{"compound": "ScPd2Ni", "space_group": "P4/mmm", "system": "spin-unpolarized", "method": "WC", "remark": "doubtful: it includes the strain energy of another functional's geometry", "energy with respect to the ferromagnetically initialized state [meV per Ni atom]": 0.79}
{"compound": "Pt7Ni", "space_group": "Fm-3m", "system": "spins alternating (001) planes", "method": "r2SCAN meta-GGA", "remark": "doubtful: it includes the strain energy of another functional's geometry", "energy with respect to the ferromagnetically initialized state [meV per Ni atom]": 74.38}